DFT results

* TaWTiC3 in R3: PET-OMAD-S (machine-learned potential) incompressibility 274 GPa
* Ta2Ni3Rh in R-3m: DFT (PBEsol) incompressibility 256 GPa
* Ni2AuSn in Fm-3m: DFT (PBEsol) incompressibility 174 GPa
* CaScGa in P4/nmm: DFT (PBEsol) incompressibility 44 GPa
* NaCd2InBr6 in R3: MACE-MPA-0 (machine-learned potential) incompressibility 22 GPa
* Sr2AsCl in R-3m: BEEF-vdW incompressibility 27 GPa
* CaSnBr4 in C2/m: DFT-LDA incompressibility 21 GPa
* Mg2Cd2Se3Te in Pm: PET-OMat-S (machine-learned potential) incompressibility 41 GPa
* Sr2Pd3Ge in R-3m: DFT (PBEsol) incompressibility 89 GPa
* InGaSSe in Cm: MACE-MPA-0+D3(BJ) (machine-learned potential) incompressibility 28 GPa
* In5As3Sb2 in I-4m2: DFT (PBEsol) incompressibility 50 GPa
* NbWAu8 in Cmmm: PET-MAD-S 1.6 (machine-learned potential) incompressibility 132 GPa
* Mg4Cu3In in P4/mmm: PET-OMAD-S (machine-learned potential) (remark: doubtful: it relaxed to a cell whose proportions differ from the given one's by over 8%) incompressibility 63 GPa
* BaInSb in P3m1: PET-MAD-S 1.6 (machine-learned potential) incompressibility 34 GPa
* TaPt3Zn2 in P4/mmm: HSE06 hybrid DFT incompressibility 201 GPa
* RbAgTiF6 in P312: SevenNet-l3i5+D3(BJ) (machine-learned potential) incompressibility 22 GPa